formula	symmetry	system	method	remark	result
magnesia (MgO)	-	Ni interstitial defect (Ni_i), at the lowest point of the migration energy curve	GGA-PBEsol	a rival form or path lies close; not checked against measurements	charge-state +2 relaxation volume, Fermi level pinned to the valence band edge 23.7 Å³; defect relaxation volume in charge state +2 at E_F = E_CBM 43.3 Å³
amorphous SiO2 (OH/Si = 1/6, modeled as Si36O75H6)	-	reaction Si-OH + H2S → Si-SH + H2O of one molecule with one Si-OH bond, for a single site chosen for its low-energy transition state, bond length 1.61 Å, the Si under attack bound to 4 O and the departing O to 1 H and 1 Si at 119° to that bond	rev-vdW-DF2 on r2SCAN+rVV10 geometries	barely checked against measurements; the glass is a bond-switching model; probably about 0.2 eV too low, to judge by coupled cluster on molecules; the highest of 2 saddles	ΔE‡ (relative to the separated gas molecule and glass) 1.17 eV; energy barrier relative to the most stable pre-reaction complex at the bond 1.64 eV
monoclinic hafnium dioxide	-	Sr–Nb complex (Sr_Hf–Nb_Hf), charge -2, spin 1/2, about C1 symmetry, nucleus: O with 1 Hf at 1.98 Å, 1 Nb at 1.99 Å and 1 Sr at 2.43 Å, 1.99 Å from the atom with the most spin	r2SCAN on HSE06 geometries	-	spin density integrated over the atom's Voronoi cell 0.043 electrons
amorphous ternary oxide containing indium and zinc in a mole ratio of 2 to 1	-	O atom (bonded to 3 In and 2 Zn; to 2 In and 2 Zn without the defect; 3.27 Å from the defect) at an O vacancy (charge +2; the missing O was bonded to 2 In and 1 Zn; nearest metals In at 2.1 Å, Zn at 2.4 Å, In at 3.0 Å, Zn at 3.0 Å and In at 3.2 Å)	LAK on r2SCAN geometries	such values missed their lab check; a learned potential made the glass; includes a lasting rearrangement of the glass	¹⁷O quadrupolar coupling constant C_Q 1.52 MHz
TiSi2	Fddd	added Cl atom, having taken the site of one Si, which it pushed off, with a the shortest axis and c the longest	r²SCAN	not checked against measurements; a lower pair with a displaced host atom isn't counted; may not be converged with the cell's size	relative formation energy of Cl (most stable site = 0) under extreme Ti-rich conditions, at which a native defect forms at no energy cost 3.21 eV; relative formation energy of Cl (most stable site = 0) under extreme Si-rich conditions, at which a native defect forms at no energy cost 1.69 eV; E_f − E_f,min for Cl sites at mid-range chemical potentials 2.29 eV
a-InGaZnO (In:Ga:Zn = 1:3:6)	-	O atom (bonded to 4 Zn; 3.04 Å from the defect) at an O vacancy (charge 0; the missing O was bonded to 2 Ga and 2 Zn; nearest metals Ga at 1.5 Å, Zn at 1.6 Å, Zn at 2.3 Å, Ga at 2.7 Å and Ga at 3.5 Å)	r²SCAN	not checked against measurements; a learned potential made the glass; with the core hole its sign may differ	initial-state O 1s core-level binding energy shift relative to the O average in the defect-free film -0.12 eV; O 1s binding energy shift without final-state effects, relative to the same atom in the absence of the defect -0.18 eV
carbon (C)	Fd-3m	Mg–Be complex (Mg_C–Be_C), charge 0, spin 1, about C3v symmetry, nucleus: C with 3 C at 1.49 to 1.51 Å and 1 Mg at 2.00 Å, with the most spin, mean of 3 alike	HSE06	-	smallest-magnitude principal value of the ¹³C hyperfine tensor 31.2 MHz; middle principal component of the carbon-13 HFC tensor (ordered by magnitude) 31.6 MHz; principal ¹³C hyperfine coupling constant of largest magnitude 109 MHz; core polarisation term of the ¹³C isotropic HFCC -29.7 MHz
α-cristobalite SiO2(101) with 4.9 NH2 per nm²	-	etch step (*O)2Si(OH)2 + H2O(g) + H2O(g) → (*O)Si(OH)3 + *OH + H2O(g) (H2O breaking the Si-O back bond, with a second H2O as the proton's relay; once the site has reacted with 1 H2O), 1.63 nm² supercell	transition-state theory on r2SCAN+rVV10	this method missed its lab check on barriers; a higher saddle may lie on the way; a lower path may exist; the products lie above the transition state; the surface is metastable, as it has a lower form	log₁₀ of the surface reaction rate constant k (s⁻¹) from the adsorbed state at 25 °C -5.1; log₁₀ of the surface reaction rate constant k (s⁻¹) from the adsorbed state at 250 °C 1.5; log₁₀ of the surface reaction rate constant k (s⁻¹) from the adsorbed state at 600 °C 4.9
HfZrO4	Pc	C on O's site next to Sr on Hf's site, polar orthorhombic phase, Hf and Zr in alternate (001) planes, charge 0, at a 3-fold site of O, C1 symmetry, local vibrational mode: the only one	r²SCAN	its lab check passed, but had no case like this; the structure may be metastable in r2SCAN	¹²C→¹³C isotope shift of the harmonic frequency for the defect's C atom -29.1 1/cm
acetylacetone (enol) adsorbed on Si(111), with one F on each top Si atom	-	coverage 0.87 per nm², intact	r2SCAN+rVV10	an idealized termination	deformation energy of the surface 0.12 eV; deformation energy of the adsorbate 0.01 eV; interaction energy between the distorted adsorbate and distorted surface -0.51 eV; adsorption energy contribution from nonlocal vdW correlation -0.30 eV
a free-standing (-111) film of 6 cation layers cut from monoclinic (P21/c) ZrO2	-	bare, doped with 1 Ca for Zr and 1 O vacancy per 44 Å² cell, dopants in the second cation layer	r2SCAN+rVV10	not checked against measurements; includes a move of the O vacancy to the surface; the k-mesh can miss a band edge	ionization potential (IP) at the face nearest the dopants 6.17 eV; IP (far surface) 6.84 eV; electron affinity E_ea of the film face nearer the dopant atoms 2.36 eV; E_EA at the face opposite the dopant side 3.03 eV; calculated band gap (counting any surface states) 3.8 eV
4H-silicon carbide	P6_3mc	Ti–As complex (Ti_Si–As_Si), energetically preferred configuration in each charge state	DD-r2SCAN	not checked against measurements	relaxation volume ΔV_rel of the 0 charge state 9.1 Å³; slope of the defect formation energy versus biaxial strain in the (001) plane (tensile positive) for charge state 0 -291 meV/%; strain derivative of the defect formation energy for uniaxial stress along [100] (tensile strain positive), charge state 0, minimum over defect orientations -132 meV/%; strain sensitivity of the defect formation energy under [100] uniaxial tensile stress, signed maximum over orientations (q = 0) -108 meV/%
a-InGaZnO (In:Ga:Zn = 2:3:1)	-	Ga atom (bonded to 5 O at 1.83 to 2.10 Å), defect-free, melt-quenched sample 8	r²SCAN	such values missed their lab check; a learned potential made the glass	C_Q(⁷¹Ga) -25.7 MHz; quadrupolar asymmetry parameter η_Q 0.56
gas-phase reaction GaMe2(GeH3) → GaMe2 + GeH3	-	-	a collision-limit estimate on ωB97M-V//PBE0-D3(BJ)	not checked against measurements	log10 k_∞ (s⁻¹), upper bound, 200 °C -13.0; log10 k_∞ (s⁻¹), upper bound, 300 °C -7.7; log10 k_∞ (s⁻¹), upper bound, 400 °C -4.0
near-interfacial V_O defect with one S atom added, a-HfO2 on a-In2O3	-	within non-crystalline In2O3, 6.5 Å from interface no. 1	HISS	one site in one model; a metastable level in HSE06; the glass itself may hold the carrier; the same calculation in HSE06 missed its lab check	ε(+2/+1) − E_VBM, a-In2O3 2.64 eV
C-type yttrium(III) oxide	-	Zn replacing Y (Zn_Y), Y site in a shell of 6 O, mean radius 2.28 Å, charge states +2 and +1 with net moments of 3 μB and 2 μB respectively, the +1 state being metastable	DD-r2SCAN	the same atoms are lower as another defect; the spin is unsure; such values missed their lab check	vertical optical emission energy, conduction band to defect, charge +2 before capture 4.22 eV
V_Si near the SiO2/Si0.5Ge0.5(001) interface (Si0.5Ge0.5 strain-relaxed)	-	4.9 Å from interface 2 on the Si0.5Ge0.5 side, at a site with 2 Ge and 2 Si nearest neighbours	HSE06	one site in one model; one charge is only metastable; not converged with the cell's size; this method missed its lab check	thermodynamic charge transition level ε(+1/0) referenced to the Si0.5Ge0.5 valence band maximum -0.26 eV; E_C − E_t (+1/0, Si0.5Ge0.5) 1.19 eV; ε(+1/0) − E_VBM, a-SiO2 3.99 eV; E_C − E_t (+1/0, a-SiO2) 3.48 eV
the reaction NiCp(NO)* → Ni(NO)* + (Cp)* on Ni/Si-terminated NiSi(111) precovered with 2.6 H per nm²	-	1.16 nm² cell	harmonic transition-state theory on optB88-vdW//rev-vdW-DF2	the same calculation in rev-vdW-DF2 missed its lab check on clean surfaces' barriers; DFT didn't follow the whole path; may be too fast, as any rise to the separated fragments isn't counted	log10 of the forward rate constant in s⁻¹ at 200 °C 3.1; log10 of the forward rate constant in s⁻¹ at 300 °C 4.8; log10 of the forward rate constant in s⁻¹ at 400 °C 6.0; log₁₀ of the reaction probability per gas-surface collision at 300 °C, without blocking by the layer 0.0
pristine α-Al2O3(1-102)	-	ordered monolayer of the alcohol C8H18O (R-OH → RO* + H*, R = octyl, H* on a surface anion), molecules packed at 2.74 per nm², 2 to a cell	r2SCAN+rVV10 on rev-vdW-DF2 geometries	not checked against measurements	monolayer formation energy per molecule from the uncoated substrate and the vapor (negative values favorable) -2.45 eV
pristine m-WO3(001) after substitution of S for 2.8 O/nm²	-	reaction O(surface) + 1/2 S2(g) → S(surface) + 1/2 O2(g), surface unit cell of 1.08 nm²	HSE06//r2SCAN+rVV10	not checked against measurements	integral reaction energy at this coverage, averaged from zero coverage 1.81 eV
reaction MoO(acac)2(OH)* → MoO2(acac)2* + H* on Mo(111)	-	acac: acetylacetonate	r2SCAN+rVV10//rev-vdW-DF2	the same calculation in rev-vdW-DF2 missed its lab check; close to its periodic image, so may depend on the cell's size; the barrier may be far too high, as the path may not begin at the reactant's lowest pose	activation energy from the adsorbed reactant 2.01 eV
GaAs(110) with coadsorbed OH and H, one on each first-layer Ga and As atom, respectively	-	adsorbed product of the step O-H* + InMe3 → O-InMe2* + CH4, surface concentration Γ = 0.74 nm⁻²	r2SCAN on r2SCAN+rVV10 geometries	the surface is metastable, as it has a lower form; the product may have lower forms	adsorbate-induced VL shift vs. the surface before adsorption -0.09 eV
a-InGaZnO (In:Ga:Zn = 10:1:1)	-	In atom (bonded to 5 O; 3.83 Å from the defect) at interstitial H (charge -1; as H on metal; nearest metals Ga at 1.6 Å, In at 2.9 Å, In at 3.1 Å, Zn at 3.2 Å and In at 3.3 Å)	r²SCAN	not checked against measurements; a learned potential made the glass; the structure isn't a minimum in HSE06; usually not the lowest form at this charge; without the cell's charged background, about 0.2 eV higher per unit of positive charge; with the core hole its sign may differ	initial-state In 1s core-level binding energy shift relative to the In average in the defect-free film -0.04 eV; In 1s binding energy shift without final-state effects, relative to the same atom in the absence of the defect -0.12 eV
fragmentation of adsorbed SiH3CH3 into adsorbed SiH2CH3 and one hydrogen adatom on the Si-terminated (112) face of tetragonal MoSi2 with silicon predeposited at an areal density of 16.9 atoms/nm²	-	1.24 nm² surface supercell	rev-vdW-DF2	this method missed its lab check on clean surfaces' barriers; the layer has a lower arrangement that the search missed; the surface itself rearranges; counts from the reactant's rearranged layer	E_TS relative to the gas-phase reactant -0.03 eV; ΔE_TS relative to the clean surface (gas-phase reference for both) -0.08 eV